Crystal; System; Method; Remark; ¹⁷O C_Q [MHz]
amorphous InGaZnO4 of low density (4.75 g/cm³); "O atom (bonded to 3 In and 1 Ga; to 2 In and 1 Ga without the defect; 3.49 Å from the defect) at interstitial H (charge +1; as a hydroxyl; nearest metals Zn at 2.4 Å, Ga at 2.5 Å, Ga at 2.6 Å, In at 2.8 Å and In at 3.0 Å)"; LAK on r2SCAN geometries; "such values missed their lab check; a learned potential made the glass; includes a lasting rearrangement of the glass"; -2.87